DFT results

With r2SCAN+SOC, we obtain for tetragonal HgCu4 (#87) (-1% [110] uniaxial strain) a computed band gap of 0.0 eV.
Calculations on 3C-carborundum (#216) with AM05 yield a computed band gap of 1.2 eV. When it is measured, the band gap is 2.36 eV (3C, 300 K).